Simulation summary

According to r2SCAN+rVV10, KSbO2 (space group C2/c) has a net moment of 0.00 μB/atom.

According to DFT (r2SCAN), TiSnO3 (space group P6_322) has a net moment of 0.00 μB/atom.